Simulation summary

Q: What does r²SCAN+rVV10 give for lanthanum tantalum sulfide (LaTaS<sub>4</sub>) (space group I4<sub>1</sub>/amd)?
A: The nearest-neighbour Ta–S distance is 2.26 angstrom and the nearest-neighbour La–S distance is 2.95 angstrom.

Q: What does r²SCAN+rVV10 give for C<sub>16</sub>H<sub>12</sub>N<sub>4</sub>S<sub>2</sub> (space group P-1)?
A: The nearest-neighbour H–N distance is 1.02 angstrom, the nearest-neighbour C–H distance is 1.08 angstrom, the nearest-neighbour C–N distance is 1.31 angstrom, the nearest-neighbour C–C distance is 1.36 angstrom and the nearest-neighbour C–S distance is 1.68 angstrom.

Q: What does r2SCAN give for barium palladium zirconium sulfide (BaPdZrS<sub>3</sub>) (space group P2<sub>1</sub>/m)?
A: The nearest-neighbour Pd–S distance is 2.37 angstrom, the nearest-neighbour Zr–S distance is 2.50 angstrom and the nearest-neighbour Ba–S distance is 3.15 angstrom.

Task: estimate the r2SCAN result for the Hf-V-Fe compound HfV<sub>2</sub>Fe<sub>9</sub> (space group R-3m).
Answer: nearest-neighbour Fe–Fe distance 2.35 angstrom, nearest-neighbour V–Fe distance 2.77 angstrom and nearest-neighbour Hf–Fe distance 2.80 angstrom

Q: What does r²SCAN+rVV10 give for Rb<sub>2</sub>BrCl (space group R-3m)?
A: The nearest-neighbour Rb–Cl distance is 3.29 angstrom and the nearest-neighbour Rb–Br distance is 3.40 angstrom.

Q: What does r2SCAN give for calcium magnesium selenide (CaMgSe<sub>2</sub>) (space group R-3m)?
A: The nearest-neighbour Mg–Se distance is 2.78 angstrom and the nearest-neighbour Ca–Se distance is 2.93 angstrom.

Q: What does r²SCAN+U give for mercury cadmium manganese oxide (Hg<sub>2</sub>CdMnO<sub>6</sub>) (space group P-1)?
A: The nearest-neighbour Mn–O distance is 1.62 angstrom, the nearest-neighbour Hg–O distance is 2.00 angstrom and the nearest-neighbour Cd–O distance is 2.25 angstrom.

Q: What does r²SCAN+rVV10 give for HgAuF5 (space group P-1)?
A: The nearest-neighbour Au–F distance is 1.93 angstrom and the nearest-neighbour Hg–F distance is 2.13 angstrom.

Task: estimate the r²SCAN+U+rVV10 result for rubidium zinc manganese chloride (RbZnMnCl<sub>5</sub>) (space group C2/c).
Answer: nearest-neighbour Zn–Cl distance 2.26 angstrom, nearest-neighbour Mn–Cl distance 2.42 angstrom and nearest-neighbour Rb–Cl distance 3.17 angstrom

Q: What does r2SCAN give for the Sr-Ir-Ga compound Sr<sub>2</sub>Ir<sub>3</sub>Ga<sub>9</sub> (space group C2/c)?
A: The nearest-neighbour Ir–Ga distance is 2.58 angstrom, the nearest-neighbour Ga–Ga distance is 2.67 angstrom and the nearest-neighbour Sr–Ga distance is 3.12 angstrom.

Task: estimate the r2SCAN result for the Sc-Pd-Au compound Sc<sub>4</sub>Pd<sub>5</sub>Au (space group C2/m).
Answer: nearest-neighbour Sc–Pd distance 2.69 angstrom, nearest-neighbour Pd–Au distance 2.80 angstrom and nearest-neighbour Sc–Au distance 2.80 angstrom

Task: estimate the r2SCAN result for lithium rhodium boride (Li<sub>2</sub>Rh<sub>3</sub>B<sub>2</sub>) (space group Pbam).
Answer: nearest-neighbour Rh–B distance 2.16 angstrom and nearest-neighbour Li–Li distance 2.33 angstrom

Task: estimate the r2SCAN result for yttrium palladium sulfide (Y<sub>2</sub>PdS) (space group Cmcm).
Answer: nearest-neighbour Y–S distance 2.75 angstrom and nearest-neighbour Y–Pd distance 2.84 angstrom

Task: estimate the r²SCAN+rVV10 result for PbIn2PaCl8 (space group P2/m).
Answer: nearest-neighbour Pa–Cl distance 2.60 angstrom, nearest-neighbour Pb–Cl distance 2.84 angstrom and nearest-neighbour In–Cl distance 2.93 angstrom

Q: What does r²SCAN+rVV10 give for Li2TlInCl6 (space group R-3)?
A: The nearest-neighbour Li–Cl distance is 2.51 angstrom, the nearest-neighbour In–Cl distance is 2.52 angstrom and the nearest-neighbour Tl–Cl distance is 3.18 angstrom.

Task: estimate the r²SCAN+rVV10 result for rock-salt BiPr.
Answer: nearest-neighbour Pr–Bi distance 3.26 angstrom

Task: estimate the r2SCAN result for Ag8Au4Bi (space group Pmm2).
Answer: nearest-neighbour Ag–Ag distance 2.82 angstrom, nearest-neighbour Ag–Au distance 2.85 angstrom, nearest-neighbour Ag–Bi distance 2.91 angstrom and nearest-neighbour Au–Au distance 2.96 angstrom

Task: estimate the r2SCAN result for the Y-Ga-Bi compound YGa<sub>2</sub>Bi (space group P4/mmm).
Answer: nearest-neighbour Ga–Bi distance 3.17 angstrom and nearest-neighbour Y–Ga distance 3.17 angstrom

Task: estimate the r2SCAN result for sodium indium fluoride (Na<sub>6</sub>InF<sub>12</sub>) (space group R-3).
Answer: nearest-neighbour F–F distance 1.99 angstrom, nearest-neighbour In–F distance 2.07 angstrom and nearest-neighbour Na–F distance 2.23 angstrom

Task: estimate the r2SCAN result for cobalt bismuth antimonide (CoBiSb) (space group Pmn2<sub>1</sub>).
Answer: nearest-neighbour Co–Sb distance 2.53 angstrom and nearest-neighbour Co–Bi distance 2.65 angstrom

Q: What does r2SCAN give for lanthanum thorium sulfide (La<sub>2</sub>Th<sub>2</sub>S<sub>7</sub>) (space group Imm2)?
A: The nearest-neighbour Th–S distance is 2.77 angstrom and the nearest-neighbour La–S distance is 2.80 angstrom.

Task: estimate the r2SCAN result for the V-Ru-Pt compound V<sub>2</sub>RuPt<sub>2</sub> (space group C2/m).
Answer: nearest-neighbour V–Ru distance 2.62 angstrom and nearest-neighbour V–Pt distance 2.64 angstrom

Task: estimate the r²SCAN+rVV10 result for mercury indium fluoride (HgIn<sub>3</sub>F<sub>3</sub>) (space group P2<sub>1</sub>/m).
Answer: nearest-neighbour In–F distance 2.27 angstrom and nearest-neighbour Hg–In distance 2.93 angstrom

Q: What does r²SCAN+rVV10 give for PaTl<sub>2</sub>Sb<sub>2</sub>Se<sub>6</sub> (space group C2/m)?
A: The nearest-neighbour Pa–Se distance is 2.87 angstrom, the nearest-neighbour Sb–Se distance is 2.87 angstrom and the nearest-neighbour Tl–Se distance is 3.24 angstrom.